Simulation summary

With r2SCAN+D3(BJ), we obtain for a sheet of In2S3 [Cm] (1 layer) (remark: doubtful) an ionization potential of 7.1 eV.

With HSEsol+SOC, we obtain for the (100) surface plane of orthorhombic AlGaSb₂ [Pmn2₁] (4.3 Å film) an ionization potential of 5.6 eV.

Calculations on a sheet of GeRhTe3 [R-3] (2 layers) with HSE06+D3 yield an ionization potential of 5.2 eV.

Calculations on the (110) surface plane of cubic RhLiNa₂H₆ [Fm-3m] (7.6 Å film) with MS-B86bl yield an ionization potential of 5.5 eV.

Calculations on the (110) surface plane of tetragonal Al₂CS [I-42d] (10.6 Å film) with HSE06 yield an ionization potential of 5.7 eV.

Calculations on the (100) surface plane of monoclinic ZnNa₂PH [P2₁/m] (12.0 Å film) with r2SCAN yield an ionization potential of 2.2 eV.

Calculations on the (010) surface plane of monoclinic SnZrO₄ [C2/c] (10.6 Å film) with r2SCAN yield an ionization potential of 8.1 eV.

Calculations on the (010) surface plane of orthorhombic ZnHgS₂ [Pmn2₁] (8.0 Å film) with HSE06 yield an ionization potential of 6.3 eV.

Calculations on the (100) surface plane of triclinic KHSe₃ [P-1] (12.6 Å film) with BEEF-vdW yield an ionization potential of 5.0 eV.

With r2SCAN+rVV10, we obtain for the (100) surface plane of tetragonal WGaInO₆ [P-42₁m] (7.0 Å film) (remark: doubtful: the cells may differ in a second way, such as a distortion that only some of them made, so their differences needn't come from the stated change) an ionization potential of 7.9 eV.

Calculations on a (010) slab of Fe₂PVO₇ (about 8 Å thick ({11-20} on the underlying hexagonal axes), with Se for the outermost O) with HSE06 yield an ionization potential of 6.1 eV.

With PBEsol, we obtain for the (001) surface plane of cubic thallium chloride (TlCl) [Fm-3m] (19.0 Å film) an ionization potential of 5.3 eV.

Calculations on a two-dimensional crystal of hafnium disulfide (HfS₂) with HSE06 yield an ionization potential of 7.0 eV.

With PBEsol+D3(BJ), we obtain for the (110) surface plane of tetragonal cadmium germanium nitride (CdGeN₂) [I-42d] (3.5 Å film) an ionization potential of 5.4 eV.

Calculations on zinc-site copper in a sheet of ZnSnS₂ (1 in 8) with GAM (remark: doubtful) yield an ionization potential of 5.7 eV.

With PBEsol, we obtain for the (110) surface of Fr4TlBr5 [I4] (16.0 Å film) an ionization potential of 4.9 eV.

Calculations on a two-dimensional crystal of MnAs₂F₁₂ with HSE06 yield an ionization potential of 10.0 eV.

Calculations on the (110) surface plane of beta-SrHN (10.4 Å film) with SG4 yield an ionization potential of 2.8 eV.

With HSE06, we obtain for the (010) surface of Cd3ZnSe3Te [Cm] (6.4 Å film) an ionization potential of 6.2 eV.

With HSE06, we obtain for the (001) surface of CaZnP [C2/m] (18.8 Å film) an ionization potential of 3.1 eV.

Calculations on the (100) surface plane of monoclinic HgCd₅Te₆ [C2] (13.8 Å film) with PBEsol yield an ionization potential of 5.1 eV.

With r2SCAN, we obtain for the (10-10) surface plane of α-uranium trioxide [P-3m1] (16.3 Å film) an ionization potential of 7.7 eV.

With LDA, we obtain for the (11-20) surface plane of trigonal ScY₃C₂Se₂ [P3m1] (9.1 Å film) an ionization potential of 4.1 eV.

Calculations on the (010) surface plane of alpha-lead dioxide [Pbcn] (5.9 Å film) with HSE12s yield an ionization potential of 8.8 eV.